1. hexagonal GaN in P6_3mc, substitutional Cd on the Ga site at the (10-10) IDB*, charge state -1: r²SCAN Bader charge of Cd (on the site nearest the fault plane) 1.00 e, distance from Cd to its nearest atom (on the site nearest the fault plane) 2.144 Å, Bader charge of Cd (far from the fault) 1.00 e, distance from Cd to its nearest atom (far from the fault) 2.175 Å
2. single Cd atom on suspended graphene with a hexavacancy (one C6 ring missing) whose 6 rim atoms are each saturated with one H, adsorbed state, relaxed: r2SCAN+rVV10 Bader charge of Cd 0.07 e, Hirshfeld moment of Cd 0.00 μB, net spin moment 0 μB, shortest Cd-H distance 3.11 Å, shortest Cd-C distance 3.71 Å
3. cubic Cu in Fm-3m, brittle cleavage along a (111) sheet of Cd solutes occupying Cu lattice sites, Cd coverage 4.52 atoms nm⁻² or 1 per 4 primitive 1×1 cells of the plane, no net cell charge, cut through a 2.06 Å interlayer gap, Cd embedded in the bulk before separation: r²SCAN Bader charge of Cd 0.19 e, shortest Cd-Cu distance 2.527 Å, expansion normal to the sheet 0.22 Å